Calculated properties

Compound	Case	Theory	Remark	¹¹⁵In quadrupolar coupling constant C_Q [MHz]
amorphous InGaZnO4	In atom (bonded to 6 O; to 5 O without the defect; 2.61 Å from the defect) at interstitial H (charge -1; as a hydroxyl; nearest metals Ga at 2.4 Å, In at 2.6 Å, Ga at 2.7 Å, Zn at 2.8 Å and In at 3.3 Å)	LAK on r2SCAN geometries	such values missed their lab check, which had only other elements; a learned potential made the glass; it may ionize in a larger cell; metals trap two of the electrons, and in HSE06 such forms are almost never as stable as charge +1	-178